Simulation summary

We ran r2SCAN on Ca2Ni4B4ON (space group Cmmm, No. 65) and found that its atomic volume is 10.4 Å³ per atom.
We ran r2SCAN on Ga2Al3N3P2 (space group R3m, No. 160) (under an applied pressure of 2.5 GPa) and found that its calculated bandgap is 0.00 eV.
We ran SevenNet-0 (machine-learned potential) on SrPdPt2O6 (space group Cmmm, No. 65) and found that its atomic volume is 12.9 Å³ per atom.
We ran r2SCAN on Ba2NiLi (space group R3m, No. 160) and found that its lattice parameter along the a axis is 4.536 Å, its lattice parameter c is 25.15 Å, its density ρ is 3.782 g/cm³ and its average nearest-neighbor distance is 2.989 Å.